Simulation summary

harmonic transition-state theory on optB88-vdW//rev-vdW-DF2 predicts that the reaction Mo(N(CH3)2)4* → Mo(N(CH3)2)3* + N(CH3)2* on Si-terminated tetragonal MoSi2(112) precovered with 4.8 I per nm² (1.65 nm² cell) (remark: the same calculation in rev-vdW-DF2 missed its lab check on clean surfaces' barriers; the surface itself rearranges; the layer rearranges into a higher form than its reference, and a lower one may exist; any barrier to entering the layer is left out; only an estimate, as no saddle converged; may be too fast, as any rise to the separated fragments isn't counted) has a log10 of the reaction probability per collision from the gas (300 °C, if the layer doesn't block it) of -4.9.
harmonic transition-state theory on r²SCAN+rVV10//rev-vdW-DF2 gives the reaction Ir(cod)(Cp)* → Ir(cyclo[CCH2CH2CHCHCH2CH2CH])(Cp)* + H* on Ir(211) precovered with 7.7 CO per nm² (1.82 nm² cell, cod: 1,5-cyclooctadiene) (remark: the same calculation in rev-vdW-DF2 missed its lab check on clean surfaces' barriers; any barrier to entering the layer is left out; may be too fast, as any rise to the separated fragments isn't counted) a log10 of the reaction probability per collision from the gas (300 °C, if the layer doesn't block it) of 0.0.
harmonic transition-state theory on RPBE//rev-vdW-DF2 predicts that the reaction Ru(CH2CHCHCH2)(CO)3* → Ru(CH2CHCHCH2)(CO)2* + CO* on Ru(0001) precovered with 7.5 NH per nm² (1.59 nm² cell) (remark: the layer has a lower arrangement that the search missed; may be too fast, as any rise to the separated fragments isn't counted) has a log10 of the reaction probability per collision from the gas (300 °C, if the layer doesn't block it) of -9.2.
harmonic transition-state theory on rev-vdW-DF2 gives HCOOH(ad) → HCOO(ad) + H(ad) on EtCp/Mo(110) (EtCp precoverage 2.3 × 10¹⁴ cm⁻²) (A = 1.75 nm²) (remark: this method missed its lab check on clean surfaces' barriers; any barrier to entering the layer is left out) a log10 of the reaction probability per collision from the gas (300 °C, if the layer doesn't block it) of 0.0.